Computed values

Within PBEsol+D3(BJ), Bi5Sb3S12 (Pm) (remark: doubtful: it includes the strain energy of another functional's geometry) is found to have a formation energy referenced to the Pnma phases of Sb$_{2}$S$_{3}$ and Bi$_{2}$S$_{3}$ of 3.814 meV per atom.